Computed values

[r2SCAN] tantalum nitride (TaN) (P-6m2, no. 187), K diffusing by the vacancy mechanism, on Ta's site, paired with a vacancy of Ta (remark: a structure wasn't relaxed in its final electronic state): Bader charge of K (at the transition state) = 0.59 e, magnetic moment of K (at the transition state) = 0.08 μB, relaxation volume (at the transition state) = 4.9 Å³, shortest K-N distance (at the transition state) = 2.33 Å, shortest K-Ta distance (at the transition state) = 2.83 Å
[r2SCAN] Mo3Si (Pm-3n), K migration by the vacancy mechanism, on Mo's site, paired with a vacancy of Mo: Bader charge of K (in the lowest state) = 0.56 e, magnetic moment of K (in the lowest state) = 0 μB, relaxation volume (in the lowest state) = 4.2 Å³, shortest K-Si distance (in the lowest state) = 2.72 Å, shortest K-Mo distance (in the lowest state) = 2.93 Å